DFT results

monoclinic HfO$_{2}$, space group P21/c, doped with erbium (6.25% of cation sites) and containing 1.56% compensating oxygen vacancies, 0% biaxial strain relative to the polar phase's (001) plane, lowest-energy orientation for this phase, one Hf$_{30}$Er$_{2}$O$_{63}$ SQS cell
functional: r2SCAN+rVV10
density: 10.101 g/cm³
effective polar phonon frequency: 345 cm-1

non-crystalline InGaZnO$_{4}$ formed by cooling at 270 kelvin per picosecond, Zn atom (bonded to 4 O; 3.04 Å from the defect) at an O vacancy (charge +2; the missing O was bonded to 1 Ga and 2 Zn; nearest metals Ga at 2.0 Å, Ga at 3.0 Å, Zn at 3.0 Å, Zn at 3.0 Å and Ga at 3.1 Å)
functional: DFT-r2SCAN
remark: such values missed their lab check; a learned potential made the glass; includes a lasting rearrangement of the glass
quadrupole coupling C_Q of ⁶⁷Zn: 22.5 MHz
field-gradient asymmetry η: 0.29

CHC adlayer on the Ni/Si-terminated NiSi(010) surface (b < a < c), slab cell with a surface area of 1.16 nm²
functional: optB88-vdW//rev-vdW-DF2
remark: not checked against measurements; the surface itself rearranges; at best metastable in rev-vdW-DF2
mean formation energy per adsorbate (11.3 per nm², against CH4(g) and H2(g)): 3.59 eV

carbon segregated at the Ru(0001)∥Ta-terminated WC-type TaN(0001) coincidence interface, A = 1.01 nm² per solute, coincidence lattice of 16:13 surface meshes, azimuthal rotation 13.9°, TaN strained by 2.2% and 2.2%
functional: DFT-r2SCAN
remark: not checked against measurements; an idealized interface, with no sites tried inside the TaN; the host has moments that may be an artifact; the conductor would break within itself first
free-surface segregation energy from an interstitial site in bulk Ru (negative if bound) (solute on the Ru fracture surface): -1.76 eV

an isolated pair of neutral Si and Sr atoms, lowest electronic state found, head-on collision, by centre-of-mass energy
functional: scalar-relativistic ωB97M-V
remark: not checked against measurements
distance of closest approach (at 1 eV): 2.204 Å
distance of closest approach (at 3 eV): 1.939 Å
distance of closest approach (at 10 eV): 1.619 Å
distance of closest approach (at 30 eV): 1.337 Å
distance of closest approach (at 100 eV): 1.037 Å
distance of closest approach (at 300 eV): 0.750 Å

otherwise H-terminated Si(001)-(2×1) with rebonded SB steps, reaction Cl* + H* → HCl(g) (recombinative desorption) at the two atoms of the upper terrace's last dimer (Si-Cl and Si-H), in-plane supercell area 4.73 nm²
functional: r2SCAN+rVV10
remark: not checked against measurements; a bare dimer is flat rather than buckled in some state
reaction energy (to the separated products): 2.94 eV
reaction energy (to the adsorbed products, before desorption): 2.69 eV
desorption energy of the gaseous product: 0.25 eV

gas-phase reaction Cu(triaz) → Cu + triaz, triaz: 1,3-diisopropyltriazenido
functional: r2SCAN-D4//PBE0-D3(BJ)
remark: not checked against measurements
bond dissociation enthalpy at 298 K: 252.2 kJ/mol

amorphous SiO$_{2}$ slab with an areal density of 4.1 OH per nm², etch step (*O)SiF3 + H2O(g) → *OH + SiF3(OH)(g) (H2O breaking the last Si-O back bond; once the site has reacted with 2 HF), site with one Si atom initially bonded to three F (1.56, 1.57, 1.57 Å) and one O (1.60 Å), 1.45 nm² surface cell
functional: rev-vdW-DF2//r2SCAN+rVV10
remark: not checked against measurements; one patch of a glass that a learned potential made; one site of one small amorphous model; the surface is metastable, as it has a lower form
adsorption energy before reaction (negative if bound): -0.48 eV
reaction energy (from the separated reactants to the separated products): 0.28 eV
reaction energy (from the separated reactants to the separated products, at the best site found): 0.08 eV
reaction energy (from the separated reactants to the adsorbed products, before desorption): -0.37 eV

an O vacancy in amorphous In-Ga-Zn oxide (In:Ga:Zn = 3:1:2), Fermi level at the conduction band minimum, against ½O2
functional: HISS
remark: a learned potential made the glass; not checked against measurements
standard deviation over samples of the formation energy at the most stable site (charge +2): 0.34 eV
standard deviation over samples of the formation energy at the most stable site (charge 0): 0.32 eV

amorphous 1:3:6 indium-gallium-zinc oxide, O atom (bonded to 1 In, 1 Ga and 2 Zn; 3.75 Å from the defect) at interstitial H (charge -1; as a hydroxyl; nearest metals Ga at 2.4 Å, Zn at 2.5 Å, Zn at 2.6 Å, Zn at 2.7 Å and Ga at 2.9 Å)
functional: HSE06 on r2SCAN geometries
remark: such values missed their lab check; a learned potential made the glass; metals trap two of the electrons, and in HSE06 such forms are almost never as stable as charge +1; includes a lasting rearrangement of the glass
quadrupole coupling C_Q of ¹⁷O: 2.25 MHz

O vacancy with added F near the interface of amorphous HfO2 on monolayer WSe2, 2.0 Å deep in a-HfO$_{2}$, measured from interface 1
functional: r2SCAN+rVV10
remark: one site in one model; the defect moves or rebonds away from this site; includes a wider rearrangement of the stack; a lower structure may be missing; not checked against measurements
binding energy (positive if bound) relative to interstitial F 5.5 Å into the amorphous HfO2 (Fermi level at the VBM of monolayer WSe2): 2.45 eV
binding energy (positive if bound) relative to interstitial F 5.5 Å into the amorphous HfO2 (Fermi level at mid-gap of monolayer WSe2): 2.45 eV
binding energy (positive if bound) relative to interstitial F 5.5 Å into the amorphous HfO2 (Fermi level at the CBM of monolayer WSe2): 2.45 eV

SiMe4 adsorbed on hydroxylated hexagonal La2O3(0001), with 10.0 OH per nm², molecularly adsorbed at 0.83 per nm²
functional: r2SCAN+rVV10
remark: one of several forms of this termination; the surface is metastable, as it has a lower form
deformation energy of the surface: 0.01 eV
deformation energy of the adsorbate: 0.01 eV
interaction energy of the deformed adsorbate and surface: -0.54 eV
nonlocal dispersion term of the adsorption energy: -0.34 eV

amorphous gallium zinc oxide with an atomic Ga:Zn ratio of 2:1, Zn atom (neighbours O at 1.92, 1.98 and 2.08 Å; H at 1.75 Å; nearest metal Zn at 2.95 Å; 1.75 Å from the defect) at an O vacancy holding one H (charge -1; as H on metal; the missing O was bonded to 2 Ga and 2 Zn; nearest metals Ga at 1.1 Å, Ga at 1.7 Å, Zn at 2.5 Å, Ga at 3.2 Å and Zn at 3.4 Å)
functional: HSE06 on r2SCAN geometries
remark: such values missed their lab check; a learned potential made the glass; metals trap two of the electrons, and in HSE06 such forms are almost never as stable as charge +1; includes a lasting rearrangement of the glass
quadrupole coupling C_Q of ⁶⁷Zn: -21.7 MHz
field-gradient asymmetry η: 0.78

amorphous HfO$_{2}$ with 6.7 OH per 100 Å² of surface, reaction O-H* + HfCl4 → O-HfCl3* + HCl at a full inhibitor layer of butanethiol (bound by BuSH + OH* → C4H9S* + H2O; 3.3 per nm²), in-plane cell area 1.19 nm²
functional: r2SCAN+rVV10
remark: not checked against measurements; one patch of a glass that a learned potential made
reaction energy (from the separated reactants to the separated products): -0.65 eV

clean Mo(110), reaction OctPO3H2 → C8H18O3P* + H* (by O-H scission; OctPO3H2 = octylphosphonic acid), A = 1.54 nm², P = 10 Pa
functional: transition-state theory on rev-vdW-DF2//r2SCAN+rVV10
remark: this method missed its lab check on sticking probabilities; crowded by its periodic images
log10 of the rate constant of the reaction from the adsorbed state in s⁻¹ (250 °C): 12.9
log10 of the reverse rate constant in s⁻¹ (250 °C): -3.0
log10 of the reaction probability per collision (250 °C): 0.0

(0001) surface of cobalt carrying 4.8 Cl per nm² on the terrace, etch step *CoCl2 + *Cl → CoCl3(g) (the Co is an adatom, and takes Cl from the terrace), 0.84 nm² slab cell
functional: rev-vdW-DF2//r2SCAN+rVV10
remark: not checked against measurements
reaction energy (to the adsorbed products, before desorption): 0.12 eV

CH$_{2}$CCHC* → CH$_{2}$C* + CHC* reaction on silicon-terminated PtSi(011) (axes b < a < c)
functional: r2SCAN+rVV10//rev-vdW-DF2
remark: not checked against measurements; the surface itself rearranges
reaction energy (each species adsorbed separately): 0.91 eV

isolated Ru adatom on 2 ML of pseudomorphic Pt on Ir(111)
functional: r2SCAN+rVV10
remark: the added element's arrangement is assumed
distance to the nearest Pt atom (at the easiest hop's saddle): 2.45 Å
height above the clean surface's outermost atom (at the easiest hop's saddle): 1.92 Å
Bader charge (at the easiest hop's saddle): 0.57 e
magnitude of its Hirshfeld spin moment (at the easiest hop's saddle): 3.01 μB

HfBr4 adsorbed on 4H-SiC(0001), with one OH on each top Si atom, coverage 1.02 per nm², intact
functional: RPBE-D3//r2SCAN+rVV10
remark: not checked against measurements; an idealized termination
adsorption energy (negative if bound): -0.34 eV

aniline adsorbed on hydroxylated wurtzite ZnO(0001), with 5.6 bridging OH per nm², molecularly adsorbed at 0.92 per nm²
functional: r2SCAN+rVV10
remark: the slab has an unscreened polarization field; a bond of the surface opens
net Bader charge on the adsorbate: 0.06 e
vacuum level shift on adsorption: 0.30 eV

amorphous WSi$_{2}$ with one added Ag atom, initial guess: largest voids, structure relaxed, mean across sites
functional: RPBE on r2SCAN geometries
remark: not checked against measurements; a learned potential made the glass
solution energy (against bulk Ag): 0.74 eV

gas-phase dissociative electron attachment e⁻ + TiMeF → TiF⁻ + CH3
functional: r2SCAN-D4//ωB97X-D3(BJ)
remark: not checked against measurements
thermochemical threshold energy at 0 K: 1.88 eV

gas-phase ligand-exchange reaction MoF$_{6}$ + SiH$_{2}$Cl$_{2}$ → MoClF$_{5}$ + SiH$_{2}$ClF
functional: transition-state theory with Eckart tunneling on ωB97M-V//ωB97X-D3(BJ)
remark: not checked against measurements
log10 of the rate constant in cm³ molecule⁻¹ s⁻¹ (100 °C, high-pressure limit): -29.6
log10 of the rate constant in cm³ molecule⁻¹ s⁻¹ (200 °C, high-pressure limit): -26.5
log10 of the rate constant in cm³ molecule⁻¹ s⁻¹ (300 °C, high-pressure limit): -24.4
log10 of the rate constant in cm³ molecule⁻¹ s⁻¹ (400 °C, high-pressure limit): -22.9

gaseous SbOF3, name: trifluorooxoantimony
functional: ωB97M-V without VV10//ωB97X-D3(BJ)
dipole moment: 0.88 D

the reaction Ta(NH3)Br2* → TaBr2* + NH3* on N-terminated ε-TaN(10-11)
functional: harmonic transition-state theory on RPBE//rev-vdW-DF2
log10 of the forward rate constant in s⁻¹ (200 °C): 7.2
log10 of the forward rate constant in s⁻¹ (300 °C): 8.0
log10 of the forward rate constant in s⁻¹ (400 °C): 8.6
log10 of the backward rate constant in s⁻¹ (300 °C, per site at unit coverages): 4.2

clean Cu(111), tetrakis(tert-butoxo)hafnium adsorbed on a full inhibitor layer of acetylacetone (enol) (bound by Hacac → C5H7O2* + ½ H2; 2.7 per nm²), in-plane cell area 1.48 nm²
functional: optB88-vdW//r2SCAN+rVV10
remark: not checked against measurements; the inhibitors move aside, over an unknown barrier
molecular adsorption energy (negative if bound): -1.08 eV

thermal ALD of Ru on Ru(10-15) from Ru(cymene)(chd), then H2, doses: 10 Pa for 2 s then 100 Pa for 10 s, with 5 s purges, chd: 1,3-cyclohexadiene, cymene: p-cymene
functional: a mean-field microkinetic model on r2SCAN+rVV10//rev-vdW-DF2 (worse than guessing on published processes)
remark: this model missed its lab check; every site acts as a step edge in the model; the precursor already loosens a ligand as it lands; the model has no sink for the precursor's carbon, so any that stays limits growth
lowest temperature of the ALD window (scanned from 50 to 400 °C): 175 °C

the reaction SiI3OC(CH3)(CHC(CH3)(O))* → SiI2OC(CH3)(CHC(CH3)(O))* + I* on Ru/Si-terminated CsCl-type RuSi(110)
functional: harmonic transition-state theory on RPBE//rev-vdW-DF2
remark: it probably has a faster way to split
log10 of the backward rate constant in s⁻¹ (300 °C, per site at unit coverages): -7.4
log10 of the reaction probability per collision from the gas (300 °C): -17.5

(0001) I2 stacking fault in random hcp Ru$_{0.667}$Rh$_{0.333}$, in the absence of segregation
functional: RPBE on r2SCAN geometries
remark: the same calculation in r2SCAN missed its lab check
fault energy: 325 mJ/m²

gas-phase reaction Zr(iPr)(NMe2)3 → Zr(NMe2)3 + iPr
functional: a collision-limit estimate on ωB97M(2)//PBE0-D3(BJ)
remark: not checked against measurements
log10 of an upper bound on the high-pressure rate constant in s⁻¹ (200 °C): -10.2
log10 of an upper bound on the high-pressure rate constant in s⁻¹ (300 °C): -5.0
log10 of an upper bound on the high-pressure rate constant in s⁻¹ (400 °C): -1.4

the reaction SiCl2N(C(CH3)(NCH3))(CH3)* → SiClN(C(CH3)(NCH3))(CH3)* + Cl* on Ni-terminated δ-Ni2Si(100) (axes b < a < c)
functional: r2SCAN+rVV10//rev-vdW-DF2
remark: not checked against measurements
reaction energy (each species adsorbed separately): -0.38 eV

the reaction C2H4* → CH2CH* + H* on Rh(111) precovered with 4.0 CH per nm², 1.01 nm² cell
functional: optB88-vdW//rev-vdW-DF2
remark: the same calculation in rev-vdW-DF2 missed its lab check on clean surfaces' barriers; any barrier to entering the layer is left out
energy of the transition state relative to the gas-phase reactant: -0.60 eV